{"formula": "Zr(CH3NCH2)(N(CH3)2)3 adsorbed on Al-terminated D023-ZrAl3(110)", "xc": "rev-vdW-DF2", "shortest bond from adsorbate Zr to surface Al [Å]": 2.92, "shortest bond from adsorbate Zr to surface Zr [Å]": 3.59, "shortest bond from adsorbate C to surface Al [Å]": 2.06, "shortest bond from adsorbate N to surface Al [Å]": 1.99, "longest Zr-N bond length within the adsorbate [Å]": 2.31, "longest C-N bond length within the adsorbate [Å]": 1.50}